Computed values

crystal & system & functional & remark & initial-state O 1s binding-energy shift (relative to its element's mean in the defect-free film) [eV] & initial-state O 1s binding-energy shift (relative to the same atom without the defect) [eV] \\
\hline
low-density a-InGaZnO4 model with ρ = 5.24 g·cm⁻³ & O atom (bonded to 2 In and 1 Ga; 3.93 Å from the defect) at an O vacancy (charge 0; the missing O was bonded to 2 Ga and 1 Zn; nearest metals Zn at 1.5 Å, Ga at 1.5 Å, Ga at 2.6 Å, In at 3.3 Å and In at 3.8 Å) & r2SCAN & not checked against measurements; a learned potential made the glass; includes a lasting rearrangement of the glass; with the core hole its sign may differ & -0.10 & -0.09 \\